Simulation summary

orthorhombic PdNiGe2 (Pmc21) | r²SCAN | near-Fermi-level density of states (DOS, window half-width ≈ 0.2 eV): 0.273 states/eV per atom
monoclinic Cs6FeNiO5 (Cm) | PBE+U | formation energy: -1.3 eV atom⁻¹